According to PBEsol, the band of the antisymmetric C-H stretch of CH3 bonded to Ga (4 modes per cell) at the reacting site after the step O-SiMe3* + GaMe3 → O-GaMe2* + SiMe4 (earlier: SiMe3(NMe2) binds at O-H and loses NMe2 as HNMe2) on alpha-cristobalite SiO₂ (101) surface carrying 4.9 × 10¹⁴ single silanols/cm² (cell covering 1.6 square nanometres) (remark: not checked against measurements; the product may have lower forms) has an IR intensity per cell with the field normal to the surface of 5.4 km/mol.